Ta-Nb-Mo-Mn compound TaNbMoMn (F$\bar{4}$3m) by r²SCAN => volume per atom 15.6 Å3/atom
Ag2PtF8 (C2/m) by r²SCAN => elastic constant C$_{11}$ 123 GPa, elastic constant C$_{12}$ 21.6 GPa, elastic constant C$_{13}$ 26.5 GPa, elastic constant C$_{22}$ 88.5 GPa, elastic constant C$_{23}$ 41.5 GPa, elastic constant C$_{33}$ 69.1 GPa
La3CoGa10 (Pmmm) by r²SCAN => Re ε$_{r}$ at 633 nm wavelength 4.2, imaginary relative permittivity (2nk) at 633 nm 23
RbTlF$_{2}$ (rubidium thallium fluoride) (Pmc2$_{1}$) by HSE06 => theoretical energy gap 3.96 eV
Y2PtCuAl4 (Amm2) by r²SCAN => mean atoms-in-molecules (AIM) basin volume for Y 15.9 Å^3, mean atoms-in-molecules (AIM) basin volume for Pt 35.9 Å^3, mean atoms-in-molecules (AIM) basin volume for Cu 24.9 Å^3, mean atoms-in-molecules (AIM) basin volume for Al 13.9 Å^3
AgCd$_{2}$GaO$_{4}$ (silver cadmium gallium oxide) (I$\bar{4}$2m) by HSE06 => theoretical energy gap 1.09 eV
Co-Ir-Pt compound Co$_{2}$IrPt$_{3}$ (Cmmm), 193Ir Mössbauer resonance by r²SCAN => δ$_{IS}$ (Ir, rel. to Ir metal) -0.45 mm/s
Mn2Fe4GeSi (P-4m2) by r²SCAN => spectral width of the indefinite-permittivity range 0.00 eV, absorptive part ε$_{2}$ of the interband dielectric function averaged from 800 to 2500 nm 28